DFT results

r²SCAN gives SbAs3 (Pmm2) an ωp of 2.23 eV, an RMS Fermi velocity of 7.22 ×10⁵ m/s, a ρ0 × λ of 78.4 ×10⁻¹⁶ Ω m², a minimum plasma frequency of 1.46 eV, a largest principal plasma frequency of 3.16 eV and a product of bulk resistivity and mean free path (ρ0λ) along the optimal axis of 44.0 ×10⁻¹⁶ Ω m².
r²SCAN predicts that Hf2SnP (P6_3/mmc) has an ωp of 4.21 eV, an RMS Fermi velocity of 4.32 ×10⁵ m/s, a ρ0 × λ of 13.3 ×10⁻¹⁶ Ω m², a minimum plasma frequency of 3.84 eV, a largest principal plasma frequency of 4.38 eV and a product of bulk resistivity and mean free path (ρ0λ) along the optimal axis of 12.1 ×10⁻¹⁶ Ω m².
r²SCAN+rVV10 gives Ag4HgCl7 (P-1) an ωp of 1.57 eV, an RMS Fermi velocity of 2.50 ×10⁵ m/s, a ρ0 × λ of 54.4 ×10⁻¹⁶ Ω m², a minimum plasma frequency of 0.19 eV, a largest principal plasma frequency of 2.65 eV and a product of bulk resistivity and mean free path (ρ0λ) along the optimal axis of 19.7 ×10⁻¹⁶ Ω m².
r²SCAN predicts that Y2RhAgC (P4/mmm) has an ωp of 3.92 eV, an RMS Fermi velocity of 6.26 ×10⁵ m/s, a ρ0 × λ of 20.6 ×10⁻¹⁶ Ω m², a minimum plasma frequency of 3.78 eV, a largest principal plasma frequency of 4.19 eV and a product of bulk resistivity and mean free path (ρ0λ) along the optimal axis of 17.6 ×10⁻¹⁶ Ω m².
r²SCAN gives V5NiRu6 (Immm) an ωp of 3.17 eV, an RMS Fermi velocity of 2.54 ×10⁵ m/s, a ρ0 × λ of 14.4 ×10⁻¹⁶ Ω m², a minimum plasma frequency of 2.90 eV, a largest principal plasma frequency of 3.31 eV and a product of bulk resistivity and mean free path (ρ0λ) along the optimal axis of 12.8 ×10⁻¹⁶ Ω m².
r²SCAN gives La2Pd2Ag (P4/mbm) an ωp of 3.42 eV, an RMS Fermi velocity of 3.80 ×10⁵ m/s, a ρ0 × λ of 17.4 ×10⁻¹⁶ Ω m², a minimum plasma frequency of 3.34 eV, a largest principal plasma frequency of 3.56 eV and a product of bulk resistivity and mean free path (ρ0λ) along the optimal axis of 15.3 ×10⁻¹⁶ Ω m².
r²SCAN predicts that Mg2ZnSi2 (P-1) has an ωp of 3.24 eV, an RMS Fermi velocity of 6.41 ×10⁵ m/s, a ρ0 × λ of 32.6 ×10⁻¹⁶ Ω m², a minimum plasma frequency of 2.55 eV, a largest principal plasma frequency of 3.96 eV and a product of bulk resistivity and mean free path (ρ0λ) along the optimal axis of 24.1 ×10⁻¹⁶ Ω m².
r²SCAN gives ScMgGaSn (Pmmm) an ωp of 5.77 eV, an RMS Fermi velocity of 8.08 ×10⁵ m/s, a ρ0 × λ of 12.5 ×10⁻¹⁶ Ω m², a minimum plasma frequency of 5.66 eV, a largest principal plasma frequency of 5.92 eV and a product of bulk resistivity and mean free path (ρ0λ) along the optimal axis of 11.7 ×10⁻¹⁶ Ω m².
r²SCAN predicts that YNi2P2 (P4/nmm) has an ωp of 3.98 eV, an RMS Fermi velocity of 5.32 ×10⁵ m/s, a ρ0 × λ of 17.4 ×10⁻¹⁶ Ω m², a minimum plasma frequency of 3.01 eV, a largest principal plasma frequency of 4.38 eV and a product of bulk resistivity and mean free path (ρ0λ) along the optimal axis of 14.0 ×10⁻¹⁶ Ω m².
r²SCAN predicts that Ti4CuZn5 (P4/mmm) has an ωp of 4.58 eV, an RMS Fermi velocity of 5.20 ×10⁵ m/s, a ρ0 × λ of 13.0 ×10⁻¹⁶ Ω m², a minimum plasma frequency of 3.13 eV, a largest principal plasma frequency of 5.15 eV and a product of bulk resistivity and mean free path (ρ0λ) along the optimal axis of 10.4 ×10⁻¹⁶ Ω m².
r²SCAN predicts that Sc2Rh5B4 (Fmmm) has an ωp of 3.20 eV, an RMS Fermi velocity of 3.93 ×10⁵ m/s, a ρ0 × λ of 20.3 ×10⁻¹⁶ Ω m², a minimum plasma frequency of 2.63 eV, a largest principal plasma frequency of 3.57 eV and a product of bulk resistivity and mean free path (ρ0λ) along the optimal axis of 15.6 ×10⁻¹⁶ Ω m².
r²SCAN gives Cu2FeSe4 (Imma) an ωp of 2.19 eV, an RMS Fermi velocity of 2.89 ×10⁵ m/s, a ρ0 × λ of 31.1 ×10⁻¹⁶ Ω m², a minimum plasma frequency of 2.00 eV, a largest principal plasma frequency of 2.37 eV and a product of bulk resistivity and mean free path (ρ0λ) along the optimal axis of 28.5 ×10⁻¹⁶ Ω m².